Calculated properties

Task: estimate the r²SCAN result for tetragonal AlGaS₅ (I-4, No. 82).
Answer: ΔEf -0.59 eV/atom

Task: estimate the mBEEF result for orthorhombic In₃GaAl₂Sb₆ (Pmm2, No. 25) (remark: doubtful: it includes the strain energy of another functional's geometry).
Answer: ΔEf -0.21 eV/atom

Q: What does GGA-PBEsol give for BaCaIn2N2 (Imma)?
A: The ΔEf is -0.46 eV/atom.

Task: estimate the r²SCAN result for Ca5AsP7 (Cm).
Answer: ΔEf -1.07 eV/atom

Task: estimate the DFT-LDA result for rhombohedral PdAu₂Sn₄ (R-3m, No. 166) (remark: doubtful: it includes the strain energy of another functional's geometry).
Answer: ΔEf -0.26 eV/atom

Task: estimate the MACE-MPA-0 (machine-learned potential) result for monoclinic Sr₂ZnPAs (P2₁/m, No. 11).
Answer: ΔEf -0.91 eV/atom

Q: What does r2SCAN-L give for tetragonal Ti₂NiAu (P4mm, No. 99) (remark: doubtful: it includes the strain energy of another functional's geometry)?
A: The ΔEf is -0.34 eV/atom.

Q: What does MACE-MPA-0 (machine-learned potential) give for NiAu3 (P4/mmm)?
A: The ΔEf is 0.05 eV/atom.

Task: estimate the DFT-LDA result for hexagonal Li₂Ba₂SbAs (P-6m2, No. 187).
Answer: ΔEf -0.99 eV/atom

Task: estimate the MS-B86bl result for monoclinic VW₂ (C2/m, No. 12) (remark: doubtful: it includes the strain energy of another functional's geometry).
Answer: ΔEf -0.12 eV/atom

Q: What does vdW-DF3-opt2 give for tetragonal Pb₂HgSnTe₄ (P4mm, No. 99)?
A: The ΔEf is -0.26 eV/atom.

Q: What does SevenNet-l3i5 (machine-learned potential) give for orthorhombic Hf₆MoW₂Pd₃ (Cmmm, No. 65)?
A: The ΔEf is -0.44 eV/atom.